DFT results

* Ga2PN in C2/m: r²SCAN formation energy from the elements -0.2 eV/atom
* ordered Sb2Se1.5Te1.5 in Cm, 2D sheet, 1-layer slab: r2SCAN+rVV10 (remark: doubtful: it includes the strain energy of another functional's geometry) formation energy from the elements -0.1 eV/atom
* Al2CuRu in P4/mmm: SevenNet-l3i5 (machine-learned potential) formation energy from the elements -0.5 eV/atom
* W2V2S7Se in Pm: PBE+D3(BJ) formation energy from the elements -0.9 eV/atom